First-principles data

compound & system & theory & remark & result \\
\hline
a-SiN:H with 20 at.% H (Si44N62H26 model) & reaction Si-H + H2S → Si-SH + H2 of one molecule with one Si-H bond, 3 typical bonds, averaged & r2SCAN+rVV10 & this method missed its lab check on reaction energies; the glass is a bond-switching model & reaction energy (from the free gas and the empty glass, with the by-product removed to the gas, negative if favourable) -0.05 eV \\
amorphous HfO2 with 6.7 OH/nm² & reaction O-H* + HfCp(NMe2)3 → O-Hf(C5H5)(NMe2)2* + HNMe2 (HfCp(NMe2)3 = (cyclopentadienyl)tris(dimethylamido)hafnium) at a full inhibitor layer of ethanethiol (bound by EtSH + OH* → C2H5S* + H2O; 3.3 per nm²), less one molecule per cell,, A = 1.19 nm² per cell & ωB97M-V//r2SCAN+rVV10 & not checked against measurements; a lower path may exist; one patch of a glass that a learned potential made & transition-state energy (relative to the separated reactants) 0.02 eV; activation barrier (from the adsorbed state) 1.42 eV; shift of the transition-state energy by the inhibitor (inhibited less uninhibited surface, each at its best site) 1.83 eV \\
α-AlF3(01-12), six-coordinated site & ligand transfer F* + CCl4 → Cl* + CFCl3, which hands Cl to a top Al atom (originally bonded to 6 F), surface area of 1.92 nm² per cell & r2SCAN+rVV10 & - & length of the new Cl-Al bond in the product 2.14 Å \\
sublimation Zn4(dmae)4(Et)4(s) → Zn4(dmae)4(Et)4(g) & molecular crystal, SG P21/c, 4 f.u./primitive cell, disordered structure treated as ordered & r2SCAN+rVV10//rev-vdW-DF2 & the same calculation in rev-vdW-DF2 missed its lab check on differences between like compounds & static sublimation energy (no vibrations) 170.2 kJ/mol; sublimation enthalpy at 298 K (estimated as the static energy minus 2RT) 165.3 kJ/mol \\